DFT results

Q: What does HSE06 on r²SCAN geometries give for a Zn atom (bonded to 4 O; 2.78 Å from the defect) at an O vacancy holding one H (charge +1; as H on metal; the missing O was bonded to 1 Ga and 2 Zn; nearest metals Zn at 1.9 Å, Zn at 2.1 Å, Ga at 2.1 Å, Zn at 2.8 Å and In at 3.3 Å) in InGaZnO4 in the amorphous phase (remark: such values missed their lab check; a learned potential made the glass; includes a lasting rearrangement of the glass)?
A: The ⁶⁷Zn quadrupole coupling C_Q (eQV_zz/h) is 8.5 MHz.